Calculated properties

GGA-PBEsol run on B20 CoSi(001) slab (No. 198), film thickness 8.8 Å finished: surface energy σ = 2.24 J/m^2
SevenNet-0 (machine-learned potential) run on FeAlF5(100) slab (No. 71), film thickness 9.0 Å finished: surface energy σ = 0.59 J/m^2